First-principles data

formula	case	method	minimum Sn–I distance between central atom and ligand [Å]	largest Sn–I separation between centre and ligand [Å]	narrowest I–Sn–I angle [deg]	maximum I–Sn–I valence angle [deg]
gaseous SnI4⁺	doublet, cation of: tin tetraiodide	ωB97X-D3(BJ)	2.567	2.685	73	120